Computed values

HSE06 predicts that CuInSn (P42/mmc) (remark: doubtful: it includes the strain energy of another functional's geometry) has a formation enthalpy of -0.01 eV per atom.